Computed values

trigonal CrCmPoO6 (#163); DFT-r2SCAN; energy above the convex hull: 137 meV per atom; cohesive energy (E_coh): 4.98 eV per atom; ρ: 8.25 g/cm³; total magnetic moment: 0.00 μB per formula unit; formation energy with SOC: -1.948 eV per atom
tetragonal La2MgAg3Ga4 (#115); DFT-r2SCAN; real part of the dielectric constant at a wavelength of 633 nm: -5.9; imaginary relative permittivity (2nk) at 633 nm: 15
orthorhombic ZrTa5Mo6 (#71); DFT-r2SCAN; heat of formation: -0.14 eV per atom
hexagonal Na5Np3O12 (#189); DFT-r2SCAN; mean atomic volume: 13.7 Å³ per atom
Tl3CrSb3S8 (R-3m); r2SCAN+rVV10; mean atomic volume: 25.2 Å³ per atom
triclinic K2BaPu3O12 (#2); r2SCAN+U; average Bader volume of K: 22.4 Å^3; average Bader volume of Ba: 23.1 Å^3; average Bader volume of Pu: 13.5 Å^3; average Bader volume of O: 16.6 Å^3
TlCaAcCl6 (P-31c); r2SCAN+rVV10; 6s orbital population per Tl atom (occupied states): 2.0; Tl 6s-band center vs. VBM (occupied states): -2.70 eV; 6p orbital population per Tl atom (occupied states): 0.7; 6d orbital population per Ac atom (occupied states): 1.5; 5f orbital population per Ac atom (occupied states): 0.4; Ac 5f-band center vs. VBM (occupied states): -1.64 eV
Fe2Si3 (P-4c2); DFT-r2SCAN; energy above the convex hull: 106 meV per atom; cohesive energy (E_coh): 4.84 eV per atom; ρ: 5.55 g/cm³
NiPd2Sn8 (P-1), 119Sn Mössbauer spectrum; DFT-r2SCAN; ⟨δ⟩ relative to CaSnO3 or SnO2: 2.39 mm/s
trigonal Y6ZnGe2S14 (#143); DFT-HSE06; calculated direct gap E_g^dir: 3.04 eV; calculated E_g^SOC: 3.02 eV
monoclinic Na4CdUO6 (#12); r2SCAN shifted to the HSE06 gap; photon energy at which the direct absorption coefficient reaches 1 μm⁻¹: 3.94 eV; calculated optical absorption onset relative to E_g: 0.14 eV; photon energy at which the direct absorption coefficient reaches 10 μm⁻¹: 4.69 eV; direct absorption coefficient at 589 nm: 0.00 per μm; η_max of an ideal 0.5 μm thick solar cell (direct transitions only): 0.1 %
Ba3InGe (C2/m); DFT-r2SCAN; size of the Ge NMR quadrupolar coupling C_Q: 30.5 MHz; highest zero-field quadrupole resonance frequency of the Ge nuclei: 5.08 MHz
tetragonal Sc2MgTiO (#123); DFT-r2SCAN; volume-normalised absorption cross-section of a small spherical particle in water over 400–700 nm: 18 μm²/μm³; volume-normalised absorption cross-section of a small spherical particle in water over 700–1350 nm: 6.0 μm²/μm³
orthorhombic LaCuZn (#51); DFT-r2SCAN; bulk modulus: 62 GPa
Mn3PtO8 (R-3m); r2SCAN+U+rVV10; 3d orbital population per Mn atom (occupied states): 4.8; Mn 3d-band center vs. VBM (occupied states): -4.40 eV; 5d orbital population per Pt atom (occupied states): 7.6; Pt 5d-band center vs. VBM (occupied states): -3.70 eV; 2p orbital population per O atom (occupied states): 4.8; O 2p-band center vs. VBM (occupied states): -3.59 eV
monoclinic Y2RuGa2 (#12); DFT-r2SCAN (remark: metallic, and in good metals electrons carry most of the heat); bulk/shear modulus ratio: 2.94; longitudinal elastic wave velocity (v_l): 4.36 km/s; transverse sound velocity: 2.11 km/s; average acoustic velocity: 2.37 km/s; Debye temperature T_D: 255 K; κ_ph,min: 0.63 W m-1 K-1